{"formula": "Ag2HgGeS2Te2", "sg": "C2", "xc": "HSE12", "electron effective mass [m0]": 0.11}
{"formula": "stibnite S₃Sb₂", "sg": "Pnma", "xc": "LDA", "electron effective mass [m0]": 0.47}
{"formula": "SnO2", "sg": "P-3m1", "case": "sheet, 1 layer", "xc": "r2SCAN", "electron effective mass [m0]": 0.35}
{"formula": "GaInS₃", "sg": "Cmc2₁", "case": "sheet, 1-layer slab", "xc": "HLE17", "electron effective mass [m0]": 0.44}
{"formula": "MgAl2Se4", "sg": "R-3m", "case": "sheet, 1 layer", "xc": "r²SCAN+D3(BJ)", "electron effective mass [m0]": 0.19}
{"formula": "Mg₂Pb₃S₃Se₂", "sg": "R3m", "xc": "MS2", "electron effective mass [m0]": 0.31}
{"formula": "BaIn2O4", "sg": "Fd-3m", "xc": "PBEsol+D3", "electron effective mass [m0]": 0.28}
{"formula": "InAl2P2Sb", "sg": "Imm2", "xc": "r²SCAN+D3(BJ)-ATM", "electron effective mass [m0]": 0.19}
{"formula": "Ga2BN2As", "sg": "Imm2", "xc": "MVS", "electron effective mass [m0]": 0.33}
{"formula": "AgAlLiScSe₄", "sg": "I4̄", "xc": "HSE06", "electron effective mass [m0]": 0.75}
{"formula": "Ba₂O₅RbTa", "sg": "Immm", "xc": "r²SCAN-L", "remark": "doubtful", "electron effective mass [m0]": 1.37}
{"formula": "Tl3AgAl2F10", "sg": "Pmm2", "xc": "vdW-DF3-opt1", "remark": "doubtful", "electron effective mass [m0]": 4.13}